DFT results

We ran DFT-HSE06 on an O vacancy near the interface of orthorhombic Hf0.5Zr0.5O2(100) on amorphous SiO2 (1.8 Å into the orthorhombic Hf0.5Zr0.5O2 layer from interface 2, coordinated by 1 Hf plus 2 Zr) (remark: one site in one model; a metastable level; this method missed its lab check) and found that its vertical level above valence band of orthorhombic Hf0.5Zr0.5O2 (charge -1 to -2) is 5.67 eV, its reorganization energy in the final charge state, q = -1 → -2 is 0.76 eV, its vertical level above valence band of orthorhombic Hf0.5Zr0.5O2 (charge -2 to -1) is 4.03 eV, its reorganization energy in the final charge state, q = -2 → -1 is 0.89 eV and its mass-weighted distortion ΔQ (-1/-2) is 4.1 amu^½ Å.